Simulation summary

crystal; space group; case; functional; remark; result
CoGaAlO4; P4122; -; r²SCAN+U; without LO-TO splitting; highest Γ-point phonon frequency 747 1/cm
NaYO2 (sodium yttrium oxide); C2/c; at a temperature of 300 K; DFT (r2SCAN); -; "phononic part of the thermal conductivity for heat flow along the crystallographic a axis 5.8 W/m·K; lattice thermal conductivity along [010] 5.2 W/m·K; lattice thermal conductivity along the c axis 6.4 W/m·K"
Ga3AlN4; Cm; electron transport; HSE06 with spin–orbit coupling; -; "thermoelectric power at room temperature and a carrier density of 1e+18 cm⁻³ -307 μV/K; thermoelectric power at room temperature and a carrier density of 1e+19 cm⁻³ -131 μV/K; thermoelectric power at room temperature and a carrier density of 1e+20 cm⁻³ -34 μV/K"
Ba3TeSe2; P-3m1; -; r²SCAN+rVV10; -; "average on-site force constant of Ba 65 N/m; average on-site force constant of Te 62 N/m; average on-site force constant of Se 55 N/m"
K2PdSe2; Immm; at a temperature of 300 K; r²SCAN+rVV10; -; "lattice thermal conductivity 2.9 W/m·K; isotopically pure lattice thermal conductivity 2.9 W/m·K; lattice contribution to the thermal conductivity with 100 nm grains 2.1 W/m·K; lattice heat diffusivity 1.9 mm²/s; C_V 1.51 MJ/(m³ K); heat-capacity-weighted anharmonic phonon linewidth as a percentage of frequency 2.2"
monoclinic silver(I) thiocyanate; -; electron transport; HSE06 with spin–orbit coupling; -; "thermoelectric power at 600 K and a carrier density of 1e+18 cm⁻³ -625 μV/K; thermoelectric power at 600 K and a carrier density of 1e+19 cm⁻³ -428 μV/K; thermoelectric power at 600 K and a carrier density of 1e+20 cm⁻³ -239 μV/K; thermoelectric power at 600 K and a carrier density of 1e+21 cm⁻³ -106 μV/K"
MgCdSe2; Pmc21; electron transport; HSE06 with spin–orbit coupling; -; "thermoelectric power at 600 K and a carrier density of 1e+18 cm⁻³ -360 μV/K; thermoelectric power at 600 K and a carrier density of 1e+19 cm⁻³ -175 μV/K; thermoelectric power at 600 K and a carrier density of 1e+20 cm⁻³ -54 μV/K"
SrZnNiF6; P-31c; -; r²SCAN+U; -; "largest phonon frequency in the Brillouin zone 482 1/cm; highest zone-center longitudinal optical phonon frequency 482 1/cm; arithmetic mean of the phonon frequencies 249 1/cm; Debye characteristic temperature from the first moment of the phonon spectrum 477 K; maximum phonon gap 21 1/cm; phonon zero-point energy E_ZP 46.2 meV per atom"
CoW2Cl10; Cc; -; r²SCAN+U+rVV10 and HSE06; -; "second-order elastic constant C44 5.5 GPa; second-order elastic constant C55 5.8 GPa; second-order elastic constant C66 11.2 GPa; second-order elastic constant C15 -0.7 GPa; second-order elastic constant C25 1.1 GPa; second-order elastic constant C35 0.8 GPa"
V5RhSi2; P-4m2; -; DFT (r2SCAN); -; maximum phonon energy 52 meV
SrMnSi2O6; C2/c; at a temperature of 600 K; r²SCAN+U; -; "lattice thermal conductivity 2.6 W/m·K; isotopically pure lattice thermal conductivity 2.6 W/m·K; lattice contribution to the thermal conductivity with 100 nm grains 2.3 W/m·K; lattice heat diffusivity 0.85 mm²/s; C_V 3.03 MJ/(m³ K); heat-capacity-weighted anharmonic phonon linewidth as a percentage of frequency 3.9"
CuAlGeTe4; I-4; -; r²SCAN and r²SCAN+rVV10; signs depend on the cell's orientation; "r63 7.83 pm/V; r41 7.80 pm/V; r51 3.61 pm/V; r13 2.32 pm/V"
Ba3Sr3Sb2N2; P63/mmc; electrons; r²SCAN with spin–orbit coupling; The undoped crystal's own electrons and holes change the coefficient by 10 μV/K or more up to 10¹⁸ per cm³ at 900 K, and the second set's often at heavier doping and lower temperature too. Those values hang on the gap, and on giving electrons and holes the same relaxation time. r2SCAN usually makes a gap too narrow. HSE06 gives these bands a gap of 1.25 eV; "thermoelectric power at 900 K and a carrier density of 1e+18 cm⁻³ -595 μV/K; thermoelectric power at 900 K and a carrier density of 1e+19 cm⁻³ -452 μV/K; thermoelectric power at 900 K and a carrier density of 1e+20 cm⁻³ -262 μV/K; thermoelectric power at 900 K and a carrier density of 1e+21 cm⁻³ -104 μV/K"
CdZnS2; I-42d; p-type carriers; HSE06 with spin–orbit coupling; -; "thermoelectric power at 600 K and a carrier density of 1e+18 cm⁻³ 678 μV/K; thermoelectric power at 600 K and a carrier density of 1e+19 cm⁻³ 480 μV/K; thermoelectric power at 600 K and a carrier density of 1e+20 cm⁻³ 288 μV/K; thermoelectric power at 600 K and a carrier density of 1e+21 cm⁻³ 121 μV/K"
CaSeO4·2H2O; C2/c; electron transport; HSE06 with spin–orbit coupling; -; "thermoelectric power at 900 K and a carrier density of 1e+18 cm⁻³ -572 μV/K; thermoelectric power at 900 K and a carrier density of 1e+19 cm⁻³ -374 μV/K; thermoelectric power at 900 K and a carrier density of 1e+20 cm⁻³ -187 μV/K; thermoelectric power at 900 K and a carrier density of 1e+21 cm⁻³ -52 μV/K"
KH2PO2 (potassium hypophosphite); C2/c; -; DFT (r2SCAN); -; "average phonon frequency of the K atoms 124 1/cm; average phonon frequency of the H atoms 1360 1/cm; average phonon frequency of the P atoms 480 1/cm; average phonon frequency of the O atoms 422 1/cm"
UB2O6; C2/c; -; r²SCAN+rVV10; -; "average phonon frequency of the U atoms 146 1/cm; average phonon frequency of the B atoms 910 1/cm; average phonon frequency of the O atoms 502 1/cm"
GaAlTeS; P3m1; -; r²SCAN+rVV10; without LO-TO splitting; highest Γ-point phonon frequency 403 1/cm
antifluorite sodium selenide; -; -; DFT (r2SCAN); -; "Fröhlich coupling constant α_h 4.6; Fröhlich α for electrons 1.4"
Cd5ZnO6; C2/m; -; r²SCAN with spin–orbit coupling; The undoped crystal's own electrons and holes change the coefficient by 10 μV/K or more up to 10¹⁹ per cm³ at 300 K, up to 10²⁰ at 600 K and up to 10²⁰ at 900 K, and the second set's often at heavier doping and lower temperature too. Those values, of which some even have their sign reversed, hang on the gap, and on giving electrons and holes the same relaxation time. r2SCAN usually makes a gap too narrow. HSE06 gives these bands a gap of 1.02 eV; "undoped σ/τ along the least conducting axis at room temperature 0.092 ×10¹⁸ per Ω m s; undoped σ/τ along the least conducting axis at 600 K 1.4 ×10¹⁸ per Ω m s; undoped σ/τ along the least conducting axis at 900 K 4.1 ×10¹⁸ per Ω m s"
LiSr2Be(B2O5)(BO3); P21/c; -; DFT (r2SCAN); -; "average phonon frequency of the Li atoms 427 1/cm; average phonon frequency of the Sr atoms 134 1/cm; average phonon frequency of the Be atoms 690 1/cm; average phonon frequency of the B atoms 911 1/cm; average phonon frequency of the O atoms 502 1/cm"
Sr2Mg2As3; C2/m; -; r²SCAN with spin–orbit coupling; The undoped crystal's own electrons and holes change the coefficient by 10 μV/K or more up to 10¹⁸ per cm³ at 600 K and up to 10¹⁹ at 900 K, and the second set's often at heavier doping and lower temperature too. Those values hang on the gap, and on giving electrons and holes the same relaxation time. r2SCAN usually makes a gap too narrow. HSE06 gives these bands a gap of 1.00 eV; "intrinsic carrier concentration at 600 K 1.1e+17 per cm³; intrinsic carrier concentration at 900 K 2e+18 per cm³"
Cs2CoCl4; Pnma; -; r²SCAN+U+rVV10; -; "square root of the per-axis mean-square displacement (MSD) of Cs at 298 K 0.182 Å; square root of the per-axis mean-square displacement (MSD) of Co at 298 K 0.146 Å; square root of the per-axis mean-square displacement (MSD) of Cl at 298 K 0.195 Å"
Mo5Ge3C; P63/mcm; -; DFT (r2SCAN); -; "vibrational Helmholtz free energy at 50 K 42 meV per atom; vibrational Helmholtz free energy at 100 K 40 meV per atom; vibrational Helmholtz free energy at 200 K 26 meV per atom; vibrational Helmholtz free energy at 298 K 2 meV per atom; vibrational Helmholtz free energy at 600 K -112 meV per atom; vibrational Helmholtz free energy at 1000 K -321 meV per atom"